{"formula": "Na:ZrO2 in the antipolar Pbca phase, 6.25 cation% Na, with compensating V_O on 4.69% of O sites", "case": "zero pressure, one Zr30Na2O61 SQS", "xc": "r2SCAN+rVV10", "remark": "not checked against measurements", "relative energy with respect to the ferroelectric Pca2_1 phase [meV per formula unit]": -25.1}
{"formula": "scandium- and chlorine-doped tetragonal ZrO2 (space group P42/nmc) with Sc on 3.12% of the cation sites and Cl on 1.56% of the anion sites", "case": "zero pressure, one Zr31ScO63Cl SQS", "xc": "DFT-r2SCAN", "remark": "the same calculation in r2SCAN+rVV10 missed its lab check; the tetragonal cell has distorted in this method", "relative energy with respect to the ferroelectric Pca2_1 phase [meV per formula unit]": 36.1}